When CoPt3Ge4 (space group Pm) is calculated with DFT-r2SCAN, the mean atoms-in-molecules (AIM) basin volume for Co is 11.8 Å3, the mean atoms-in-molecules (AIM) basin volume for Pt is 19.1 Å3 and the mean atoms-in-molecules (AIM) basin volume for Ge is 13.9 Å3. When CaFeCoSi2 (space group I-4m2, #119) is calculated with DFT-r2SCAN, the mean atoms-in-molecules (AIM) basin volume for Ca is 12.4 Å3, the mean atoms-in-molecules (AIM) basin volume for Fe is 14.0 Å3, the mean atoms-in-molecules (AIM) basin volume for Co is 14.7 Å3 and the mean atoms-in-molecules (AIM) basin volume for Si is 17.3 Å3. We ran DFT-r2SCAN on LaNiAs (space group P-6m2, #187) and found that its mean atoms-in-molecules (AIM) basin volume for La is 21.5 Å3, its mean atoms-in-molecules (AIM) basin volume for Ni is 16.5 Å3 and its mean atoms-in-molecules (AIM) basin volume for As is 23.7 Å3. When Ba5Nb5O14 (space group P2/m, #10) is calculated with DFT-r2SCAN, the mean atoms-in-molecules (AIM) basin volume for Ba is 21.7 Å3, the mean atoms-in-molecules (AIM) basin volume for Nb is 11.9 Å3 and the mean atoms-in-molecules (AIM) basin volume for O is 12.6 Å3. When FeTe2O5 (space group Pna21) is calculated with r2SCAN+U, the mean atoms-in-molecules (AIM) basin volume for Fe is 9.9 Å3, the mean atoms-in-molecules (AIM) basin volume for Te is 17.6 Å3 and the mean atoms-in-molecules (AIM) basin volume for O is 15.0 Å3. When Ba4As2S (space group Fd-3m) is calculated with r2SCAN+rVV10, the mean atoms-in-molecules (AIM) basin volume for Ba is 35.3 Å3, the mean atoms-in-molecules (AIM) basin volume for As is 51.7 Å3 and the mean atoms-in-molecules (AIM) basin volume for S is 55.1 Å3. We ran DFT-r2SCAN on Zr2RhGe2 (space group P4/mbm, #127) and found that its mean atoms-in-molecules (AIM) basin volume for Zr is 14.9 Å3, its mean atoms-in-molecules (AIM) basin volume for Rh is 21.1 Å3 and its mean atoms-in-molecules (AIM) basin volume for Ge is 18.3 Å3. We ran r2SCAN+U on Li3Fe2HP4O14 (space group P-1, #2) and found that its mean atoms-in-molecules (AIM) basin volume for Li is 3.2 Å3, its mean atoms-in-molecules (AIM) basin volume for Fe is 11.2 Å3, its mean atoms-in-molecules (AIM) basin volume for H is 1.0 Å3, its mean atoms-in-molecules (AIM) basin volume for P is 2.9 Å3 and its mean atoms-in-molecules (AIM) basin volume for O is 16.1 Å3. When V2OF5 (space group P1, #1) is calculated with r2SCAN+U, the mean atoms-in-molecules (AIM) basin volume for V is 7.3 Å3, the mean atoms-in-molecules (AIM) basin volume for O is 14.9 Å3 and the mean atoms-in-molecules (AIM) basin volume for F is 14.1 Å3. When Hf4NbPd3 (space group P4/mmm) is calculated with DFT-r2SCAN, the mean atoms-in-molecules (AIM) basin volume for Hf is 15.2 Å3, the mean atoms-in-molecules (AIM) basin volume for Nb is 21.0 Å3 and the mean atoms-in-molecules (AIM) basin volume for Pd is 22.1 Å3. We ran DFT-r2SCAN on Y2NbRu5Si2 (space group P4/mbm, #127) and found that its mean atoms-in-molecules (AIM) basin volume for Y is 13.7 Å3, its mean atoms-in-molecules (AIM) basin volume for Nb is 14.0 Å3, its mean atoms-in-molecules (AIM) basin volume for Ru is 19.7 Å3 and its mean atoms-in-molecules (AIM) basin volume for Si is 10.9 Å3. When Ba6As2PO (space group P21/c, #14) is calculated with r2SCAN+rVV10, the mean atoms-in-molecules (AIM) basin volume for Ba is 31.8 Å3, the mean atoms-in-molecules (AIM) basin volume for As is 47.0 Å3, the mean atoms-in-molecules (AIM) basin volume for P is 39.3 Å3 and the mean atoms-in-molecules (AIM) basin volume for O is 18.2 Å3. When GeS (space group Pmma, #51) is calculated with r2SCAN+rVV10, the mean atoms-in-molecules (AIM) basin volume for Ge is 17.9 Å3 and the mean atoms-in-molecules (AIM) basin volume for S is 33.4 Å3. We ran DFT-r2SCAN on Au6SnBi (space group Pmm2, #25) and found that its mean atoms-in-molecules (AIM) basin volume for Au is 20.3 Å3, its mean atoms-in-molecules (AIM) basin volume for Sn is 19.5 Å3 and its mean atoms-in-molecules (AIM) basin volume for Bi is 22.1 Å3. We ran r2SCAN+rVV10 on Rb5NaAs2 (space group P63/mmc, #194) and found that its mean atoms-in-molecules (AIM) basin volume for Rb is 35.7 Å3, its mean atoms-in-molecules (AIM) basin volume for Na is 14.4 Å3 and its mean atoms-in-molecules (AIM) basin volume for As is 67.9 Å3. We ran DFT-r2SCAN on Ce3Al (space group P21/m, #11) and found that its mean atoms-in-molecules (AIM) basin volume for Ce is 26.3 Å3 and its mean atoms-in-molecules (AIM) basin volume for Al is 26.5 Å3. We ran DFT-r2SCAN on YPtIn5 (space group P4/mmm) and found that its mean atoms-in-molecules (AIM) basin volume for Y is 16.9 Å3, its mean atoms-in-molecules (AIM) basin volume for Pt is 25.1 Å3 and its mean atoms-in-molecules (AIM) basin volume for In is 24.3 Å3. We ran DFT-r2SCAN on MgRh6As4 (space group P-6m2, #187) and found that its mean atoms-in-molecules (AIM) basin volume for Mg is 6.3 Å3, its mean atoms-in-molecules (AIM) basin volume for Rh is 16.3 Å3 and its mean atoms-in-molecules (AIM) basin volume for As is 15.6 Å3. When Pd6Cu2Au (space group Fmmm, #69) is calculated with DFT-r2SCAN, the mean atoms-in-molecules (AIM) basin volume for Pd is 15.2 Å3, the mean atoms-in-molecules (AIM) basin volume for Cu is 11.2 Å3 and the mean atoms-in-molecules (AIM) basin volume for Au is 17.1 Å3. We ran DFT-r2SCAN on Fr2LiGa3F12 (space group R-3m, #166) and found that its mean atoms-in-molecules (AIM) basin volume for Fr is 39.3 Å3, its mean atoms-in-molecules (AIM) basin volume for Li is 3.0 Å3, its mean atoms-in-molecules (AIM) basin volume for Ga is 6.5 Å3 and its mean atoms-in-molecules (AIM) basin volume for F is 14.1 Å3. When Ag2Au2Ga (space group Cmcm, #63) is calculated with DFT-r2SCAN, the mean atoms-in-molecules (AIM) basin volume for Ag is 16.5 Å3, the mean atoms-in-molecules (AIM) basin volume for Au is 21.2 Å3 and the mean atoms-in-molecules (AIM) basin volume for Ga is 13.6 Å3. We ran DFT-r2SCAN on ZrNi2Ge3 (space group I4/mmm, #139) and found that its mean atoms-in-molecules (AIM) basin volume for Zr is 14.6 Å3, its mean atoms-in-molecules (AIM) basin volume for Ni is 13.4 Å3 and its mean atoms-in-molecules (AIM) basin volume for Ge is 16.8 Å3. We ran r2SCAN+U on Ti3Sn2V(PO4)6 (space group R3) and found that its mean atoms-in-molecules (AIM) basin volume for Ti is 7.2 Å3, its mean atoms-in-molecules (AIM) basin volume for Sn is 24.6 Å3, its mean atoms-in-molecules (AIM) basin volume for V is 8.4 Å3, its mean atoms-in-molecules (AIM) basin volume for P is 2.8 Å3 and its mean atoms-in-molecules (AIM) basin volume for O is 15.8 Å3. When Li6AuCd5 (space group Immm, #71) is calculated with DFT-r2SCAN, the mean atoms-in-molecules (AIM) basin volume for Li is 3.6 Å3, the mean atoms-in-molecules (AIM) basin volume for Au is 34.3 Å3 and the mean atoms-in-molecules (AIM) basin volume for Cd is 30.1 Å3.